First-principles data

Formula; System; Method; Remark; Piezoelectric coefficient e33 [C m⁻²]; Piezoelectric coefficient e31 [C m⁻²]; Piezoelectric coefficient e15 [C m⁻²]; Effective thin-film piezoelectric coefficient e31,f [C m⁻²]
wurtzite-structure Al0.67Sc0.33N with 16.7% of its cation sites occupied by B; (0001) film, biaxial strain ε = -2%, one Al24Sc16B8N48 quasirandom cell, no domain walls; DFT (PBEsol); not checked against measurements; 1.92; -0.81; -0.34; -1.92